DFT results

rhombohedral Si5C3 in R3m, -1% uniaxial deformation along [0001] by HSE06 -> cell volume per atom 12.2 Å^3/atom
trigonal Nb2VZrN4 in P3m1 by OFR2 -> cell volume per atom 10.4 Å^3/atom
tetragonal AgPt2Mo in P4/mmm by MACE-MPA-0 (machine-learned potential) -> cell volume per atom 16.1 Å^3/atom
tetragonal ZnCr6Si in P4/mmm by PET-OMat-S (machine-learned potential) -> cell volume per atom 12.3 Å^3/atom